Calculations on silver tetracyanoborate (P-43m, cubic) with G0W0+BSE yield a binding energy of the first direct exciton of 1.958 eV, an EX (lowest bright state) of 6.236 eV, an E_onset (α = 10 μm⁻¹) of 6.065 eV, a reflectance at 589 nm of 4.346 % and a real part of the complex refractive index at 589 nm of 1.527.